Calculated properties

| Compound | Symmetry | System | Functional | Remark | Result |
|---|---|---|---|---|---|
| C$_{17}$H$_{12}$Cl$_{2}$FeO | P$\bar{1}$ | - | r2SCAN+rVV10 | - | O 2p orbital occupancy per atom 4.6; band center ε_2p − E$_{VBM}$ of occupied O states -3.91 eV; Cl 3p orbital occupancy per atom 5.0; band center ε_3p − E$_{VBM}$ of occupied Cl states -4.21 eV |
| Y$_{2}$Te$_{4}$SO$_{14}$ | P$\bar{1}$ | - | r2SCAN+SOC | - | VB spin splitting 0.00 meV; valence-band linear Rashba/Dresselhaus spin-splitting coefficient 0.00 eV Å; spin-orbit-induced spin splitting in the conduction band 0.00 meV; spin-splitting parameter α of the conduction band 0.00 eV Å |
| GaTi$_{2}$ScN | P4/mmm | - | r2SCAN meta-GGA | - | Sc 3d orbital occupancy per atom 1.9; normalized first moment of the occupied Sc 3d projected density of states about E$_{F}$ -2.51 eV; Ti 3d orbital occupancy per atom 2.8; normalized first moment of the occupied Ti 3d projected density of states about E$_{F}$ -2.07 eV; Ga 4s orbital occupancy per atom 1.2; normalized first moment of the occupied Ga 4s projected density of states about E$_{F}$ -7.10 eV |
| Re$_{6}$Ba$_{2}$S$_{11}$ | R$\bar{3}$c | - | r2SCAN meta-GGA | - | electron effective mass m* 4.50 m₀ |
| K3ZnMn2F9 | P-3m1 | - | r2SCAN+U | - | VB1–VB2 splitting in the spin channel of the VBM 0.00 eV |
| Y$_{2}$Ge$_{2}$Bi | P4/mbm | - | r2SCAN meta-GGA | metallic, and in good metals electrons carry most of the heat | bulk/shear modulus ratio 4.84; longitudinal wave velocity 3.59 km s⁻¹; shear wave velocity 1.44 km s⁻¹; mean sound speed 1.63 km s⁻¹; Debye temperature 168 K; glass limit of κ$_{lat}$ 0.43 W/(m K) |
| TaAu5 | P-62m | - | r2SCAN meta-GGA | - | Fermi-level DOS including spin-orbit effects 0.32 per eV per atom |
| ZnCo$_{4}$Ge$_{2}$ | R$\bar{3}$m | - | r2SCAN meta-GGA | - | Co 3d orbital occupancy per atom 8.0; normalized first moment of the occupied Co 3d projected density of states about E$_{F}$ -1.62 eV; Zn 3d orbital occupancy per atom 9.9; normalized first moment of the occupied Zn 3d projected density of states about E$_{F}$ -7.69 eV; Ge 4s orbital occupancy per atom 1.4; normalized first moment of the occupied Ge 4s projected density of states about E$_{F}$ -9.72 eV |
| CrTaF6 | Fm-3m | - | HSE06 hybrid DFT | - | maximum absolute local magnetic moment on Cr (atomic-sphere integration) 3.98 μB |
| RuNiSrO$_{6}$ | C2 | - | r2SCAN+U | - | second-order elastic constant C$_{44}$ 36.2 GPa; second-order elastic constant C$_{55}$ 39.3 GPa; second-order elastic constant C$_{66}$ 47.8 GPa; second-order elastic constant C$_{15}$ -20.0 GPa; second-order elastic constant C$_{25}$ 18.5 GPa; second-order elastic constant C$_{35}$ -1.1 GPa |
| Tc$_{2}$O$_{5}$ | C2/c | - | r2SCAN meta-GGA | - | mean Bader charge on technetium atoms 2.35 e; mean Bader charge on oxygen atoms -0.94 e |
| La$_{3}$P$_{2}$S | Immm | - | r2SCAN+rVV10 | - | color coordinate L* 59; CIE 1976 a* coordinate -1; b* 0.00; CIELAB chroma 1 |
| PtRh$_{2}$Mg$_{3}$GdLa$_{2}$ | Amm2 | Mössbauer signal from 155Gd nuclei | r2SCAN meta-GGA | - | Gd IS (vs. SmPd$_{3}$ source) 0.17 mm/s; e²qQ for Gd -1.53 mm/s; Gd-site V$_{zz}$ -3.48 ×10²¹ V/m²; electric field gradient asymmetry η at the gadolinium nucleus 0.09 |
| HgRbCl$_{3}$ | C2/m | - | r2SCAN+rVV10 | - | formation energy relative to the convex hull 43 meV per atom; cohesive energy E$_{c}$ 2.53 eV atom⁻¹; D$_{calc}$ 4.29 g/cm3; spin-orbit-corrected formation energy per atom -1.428 eV atom⁻¹ |
| RuFe$_{2}$Cr | P4/mmm | - | r2SCAN+SOC | - | MAE per unit volume -1.27 MJ/m³; magneto-crystalline anisotropy energy E$_{MCA}$ -0.14 meV per magnetic atom; spin magnetization 0.73 T |
| CaCuZn | C2/m | - | r2SCAN meta-GGA | - | imaginary part of the interband dielectric function at 3 eV 6.2; imaginary part of the interband dielectric function at 5 eV 3.4 |